Computed values

According to HSE06-D3(BJ)//r²SCAN+rVV10, the reaction Sc* + 3 F* + HCl(g) → Sc vacancy + ScF2Cl(g) + HF(g) at a top Sc atom (originally bonded to 5 F) on ScF3(100) at its fivefold site (1.62 nm² cell) (remark: r2SCAN+rVV10 missed its lab check on which materials etch; the vacancy's form may be peculiar to r2SCAN+rVV10) has an overall energy of reaction per atom etched of 5.88 eV.

According to r2SCAN, the (V(O) + Al(Ga)) complex in ZnGaInO4 in P2/m (cation-ordered structure, O site coordinated by 1 Ga + 3 In (mean distance 2.15 Å), total magnetic moment 0 μB for q = +2 and 1 μB for q = +1) (remark: one charge is never the lowest (negative U); the pair isn't bound at some charges; one charge would lose its carrier to a band; from an extrapolated curve; such barriers missed their lab check, and real ones can be far lower) has a classical barrier for electron capture at charge state +2 (configuration-coordinate diagram) of 0.18 eV, a Marcus barrier for conduction-band electron capture by the +2 charge state of 0.20 eV and a hole capture barrier from Marcus theory (initial charge state +1) of 0.45 eV.

According to harmonic transition-state theory on r²SCAN+rVV10//rev-vdW-DF2, the reaction TaCp(NH)(CO)2* → TaCp(NH)(CO)* + CO* on N-terminated ε-TaN(10-11) (remark: the same calculation in rev-vdW-DF2 missed its lab check on barriers) has a log10(kf/s⁻¹) at 200 °C of 8.7, a log10(kf/s⁻¹) at 300 °C of 9.4, a log10(kf/s⁻¹) at 400 °C of 9.8 and a log₁₀(k_−1/s⁻¹), reverse step, per site with θ = 1 for each reacting adsorbate, T = 300 °C of 8.5.

According to r²SCAN+rVV10 on rev-vdW-DF2 geometries, an ordered monolayer of the carboxylic acid C11H5F17O2 (R-COOH → RCOO* + ½ H2, R = 1H,1H,2H,2H-perfluorodecyl) on bare Cu(111) (3.64 molecules per nm², 2 per cell) (remark: not checked against measurements) has an energy change per molecule on reaction of the gas with the uncoated surface (negative if energy is released) of -1.67 eV and a work function of the surface without the monolayer of 4.93 eV.